Calculations on amorphous Al58Zr35Hf7 oxide with r2SCAN+rVV10 (remark: a learned potential made the glass) yield a mean Born charge (Al) of 2.97 e, a mean Born charge (Hf) of 4.67 e, a mean Born charge (O) of -2.18 e and a mean Born charge (Zr) of 4.82 e.

Calculations on amorphous In59Ga22Al19 oxide with r2SCAN+rVV10 (remark: a learned potential made the glass) yield a mean Born charge (Al) of 2.77 e, a mean Born charge (Ga) of 2.91 e, a mean Born charge (In) of 3.23 e and a mean Born charge (O) of -2.04 e.

With r2SCAN+rVV10, we obtain for amorphous Ga74Sn26 oxide (remark: a learned potential made the glass) a mean Born charge (Ga) of 3.02 e, a mean Born charge (O) of -2.02 e and a mean Born charge (Sn) of 4.04 e.

With r2SCAN+rVV10, we obtain for melt-quenched amorphous AlTiSiOx (Al:Ti:Si = 68:20:12) (remark: a learned potential made the glass) a mean Born charge (Al) of 2.91 e, a mean Born charge (O) of -1.97 e, a mean Born charge (Si) of 3.39 e and a mean Born charge (Ti) of 4.31 e.